First-principles data

1. InIr$_{2}$Ti (P4/mmm): DFT-PBEsol (remark: without LO-TO splitting) maximum zone-center phonon frequency (no LO-TO splitting) 227 cm⁻¹